Simulation summary

r2SCAN+SOC run on triclinic NbH10C4OS2Cl3 (space group No. 1) finished: valence-band spin-splitting energy = 0.00 meV, spin splitting Δ_CB = 1 meV
r2SCAN+SOC run on monoclinic RbAgZrTe2S (space group No. 11) finished: valence-band spin-splitting energy = 0.00 meV, k-linear spin-splitting coefficient of the valence band = 0.00 eV Å, spin splitting Δ_CB = 0.00 meV, conduction-band spin-splitting coefficient α = 0.00 eV Å
r2SCAN+SOC run on Ca4Bi6O13 (space group Amm2) finished: valence-band spin-splitting energy = 0.00 meV, k-linear spin-splitting coefficient of the valence band = 0.09 eV Å, spin splitting Δ_CB = 22 meV, conduction-band spin-splitting coefficient α = 0.86 eV Å
r2SCAN+SOC run on hexagonal cesium tetragermanate (Cs2Ge4O9) (space group No. 176) finished: valence-band spin-splitting energy = 0.00 meV, k-linear spin-splitting coefficient of the valence band = 0.00 eV Å, spin splitting Δ_CB = 0.00 meV, conduction-band spin-splitting coefficient α = 0.00 eV Å
r2SCAN+SOC run on monoclinic Ba2SrAl2P4 (space group No. 12) finished: valence-band spin-splitting energy = 0.00 meV, k-linear spin-splitting coefficient of the valence band = 0.00 eV Å, spin splitting Δ_CB = 0.00 meV, conduction-band spin-splitting coefficient α = 0.00 eV Å
r2SCAN+SOC run on SrGe2P2 (space group P42mc) finished: valence-band spin-splitting energy = 0.00 meV, spin splitting Δ_CB = 5 meV
r2SCAN+SOC run on monoclinic RaSc2F8 (space group No. 12) finished: valence-band spin-splitting energy = 0.00 meV, k-linear spin-splitting coefficient of the valence band = 0.00 eV Å, spin splitting Δ_CB = 0.00 meV, conduction-band spin-splitting coefficient α = 0.00 eV Å
r2SCAN+SOC run on rhombohedral Ba3Al(BO3)3 (space group No. 148) finished: valence-band spin-splitting energy = 0.00 meV, k-linear spin-splitting coefficient of the valence band = 0.00 eV Å, spin splitting Δ_CB = 0.00 meV, conduction-band spin-splitting coefficient α = 0.00 eV Å
r2SCAN+SOC run on triclinic Sr4Sn4O11 (space group No. 1) finished: valence-band spin-splitting energy = 0.00 meV, k-linear spin-splitting coefficient of the valence band = 0.06 eV Å, spin splitting Δ_CB = 0.00 meV, conduction-band spin-splitting coefficient α = 0.11 eV Å
r2SCAN+SOC run on monoclinic hafnium molybdate (space group No. 15) finished: valence-band spin-splitting energy = 0.00 meV, k-linear spin-splitting coefficient of the valence band = 0.00 eV Å, spin splitting Δ_CB = 0.00 meV, conduction-band spin-splitting coefficient α = 0.00 eV Å
r2SCAN+SOC run on Cs2Mg3H8 (space group C2/m) finished: valence-band spin-splitting energy = 0.00 meV, k-linear spin-splitting coefficient of the valence band = 0.00 eV Å, spin splitting Δ_CB = 0.00 meV, conduction-band spin-splitting coefficient α = 0.00 eV Å
r2SCAN+SOC run on monoclinic AgPb2Cl5 (space group No. 15) finished: valence-band spin-splitting energy = 0.00 meV, k-linear spin-splitting coefficient of the valence band = 0.00 eV Å, spin splitting Δ_CB = 0.00 meV, conduction-band spin-splitting coefficient α = 0.00 eV Å
r2SCAN+SOC run on trigonal Mg5O4(OH)2 (space group No. 164) finished: valence-band spin-splitting energy = 0.00 meV, k-linear spin-splitting coefficient of the valence band = 0.00 eV Å, spin splitting Δ_CB = 0.00 meV, conduction-band spin-splitting coefficient α = 0.00 eV Å
r2SCAN+SOC run on tetragonal CdIn4I6 (space group No. 128) finished: valence-band spin-splitting energy = 0.00 meV, k-linear spin-splitting coefficient of the valence band = 0.00 eV Å, spin splitting Δ_CB = 0.00 meV, conduction-band spin-splitting coefficient α = 0.00 eV Å
r2SCAN+SOC run on monoclinic KNaMgO2 (space group No. 15) finished: valence-band spin-splitting energy = 0.00 meV, k-linear spin-splitting coefficient of the valence band = 0.00 eV Å, spin splitting Δ_CB = 0.00 meV, conduction-band spin-splitting coefficient α = 0.00 eV Å
r2SCAN+SOC run on monoclinic Rb3Bi2ScS6 (space group No. 12) finished: valence-band spin-splitting energy = 0.00 meV, k-linear spin-splitting coefficient of the valence band = 0.00 eV Å, spin splitting Δ_CB = 0.00 meV, conduction-band spin-splitting coefficient α = 0.00 eV Å
r2SCAN+SOC run on orthorhombic La2TiN3H (space group No. 71) finished: valence-band spin-splitting energy = 0.00 meV, k-linear spin-splitting coefficient of the valence band = 0.00 eV Å, spin splitting Δ_CB = 0.00 meV, conduction-band spin-splitting coefficient α = 0.00 eV Å
r2SCAN+SOC run on tetragonal Tl2SrTa2O7 (space group No. 139) finished: valence-band spin-splitting energy = 0.00 meV, k-linear spin-splitting coefficient of the valence band = 0.00 eV Å, spin splitting Δ_CB = 0.00 meV, conduction-band spin-splitting coefficient α = 0.00 eV Å
r2SCAN+SOC run on monoclinic La2SbO5F (space group No. 14) finished: valence-band spin-splitting energy = 0.00 meV, k-linear spin-splitting coefficient of the valence band = 0.00 eV Å, spin splitting Δ_CB = 0.00 meV, conduction-band spin-splitting coefficient α = 0.00 eV Å
r2SCAN+SOC run on agricolaite (K4UO2(CO3)3) finished: valence-band spin-splitting energy = 0.00 meV, k-linear spin-splitting coefficient of the valence band = 0.00 eV Å, spin splitting Δ_CB = 0.00 meV, conduction-band spin-splitting coefficient α = 0.00 eV Å
r2SCAN+SOC run on CsTaS3 (space group Pnma) finished: valence-band spin-splitting energy = 0.00 meV, k-linear spin-splitting coefficient of the valence band = 0.00 eV Å, spin splitting Δ_CB = 0.00 meV, conduction-band spin-splitting coefficient α = 0.00 eV Å
r2SCAN+SOC run on orthorhombic zirconium triselenide (ZrSe3) (space group No. 63) finished: valence-band spin-splitting energy = 0.00 meV, k-linear spin-splitting coefficient of the valence band = 0.00 eV Å, spin splitting Δ_CB = 0.00 meV, conduction-band spin-splitting coefficient α = 0.00 eV Å
r2SCAN+SOC run on orthorhombic Sr2SiSe4 (space group No. 62) finished: valence-band spin-splitting energy = 0.00 meV, k-linear spin-splitting coefficient of the valence band = 0.00 eV Å, spin splitting Δ_CB = 0.00 meV, conduction-band spin-splitting coefficient α = 0.00 eV Å
r2SCAN+SOC run on RbNaSO4 (space group P31c) finished: valence-band spin-splitting energy = 0.00 meV, spin splitting Δ_CB = 0.00 meV
r2SCAN+SOC run on triclinic C10H18O10Sr (space group No. 2) finished: valence-band spin-splitting energy = 0.00 meV, k-linear spin-splitting coefficient of the valence band = 0.00 eV Å, spin splitting Δ_CB = 0.00 meV, conduction-band spin-splitting coefficient α = 0.00 eV Å
r2SCAN+SOC run on y-yttrium disilicate finished: valence-band spin-splitting energy = 0.00 meV, k-linear spin-splitting coefficient of the valence band = 0.00 eV Å, spin splitting Δ_CB = 0.00 meV, conduction-band spin-splitting coefficient α = 0.00 eV Å
r2SCAN+SOC run on orthorhombic K3AgO2 (space group No. 72) finished: valence-band spin-splitting energy = 0.00 meV, k-linear spin-splitting coefficient of the valence band = 0.00 eV Å, spin splitting Δ_CB = 0.00 meV, conduction-band spin-splitting coefficient α = 0.00 eV Å
r2SCAN+SOC run on monoclinic KAcSnS4 (space group No. 11) finished: valence-band spin-splitting energy = 0.00 meV, k-linear spin-splitting coefficient of the valence band = 0.00 eV Å, spin splitting Δ_CB = 0.00 meV, conduction-band spin-splitting coefficient α = 0.00 eV Å
r2SCAN+SOC run on orthorhombic Ba3GeI2 (space group No. 70) finished: valence-band spin-splitting energy = 0.00 meV, k-linear spin-splitting coefficient of the valence band = 0.00 eV Å, spin splitting Δ_CB = 0.00 meV, conduction-band spin-splitting coefficient α = 0.00 eV Å
r2SCAN+SOC run on triclinic C14H16O3S (space group No. 2) finished: valence-band spin-splitting energy = 0.00 meV, k-linear spin-splitting coefficient of the valence band = 0.00 eV Å, spin splitting Δ_CB = 0.00 meV, conduction-band spin-splitting coefficient α = 0.00 eV Å
r2SCAN+SOC run on monoclinic C4H14MgN2O10P2 (space group No. 4) finished: valence-band spin-splitting energy = 0.00 meV, spin splitting Δ_CB = 0.00 meV
r2SCAN+SOC run on Sr5Ge2N6 (space group C2/c) finished: valence-band spin-splitting energy = 0.00 meV, k-linear spin-splitting coefficient of the valence band = 0.00 eV Å, spin splitting Δ_CB = 0.00 meV, conduction-band spin-splitting coefficient α = 0.00 eV Å